Computed values

## otherwise H-terminated Si(001)-2×1, band of the rock of GeH3 bonded to Ge (4 modes per cell) at the reacting site after the step Ge2H6(g) → GeH3* + GeH3* (at neighbouring atoms of two dimers in one row (bare Ge and bare Ge)), computational cell 2.4 nm² in area
r²SCAN+rVV10 results
remark: the product may have lower forms
minimum harmonic wavenumber among the band's modes: 452 1/cm
harmonic wave number of the uppermost mode in the band: 469 1/cm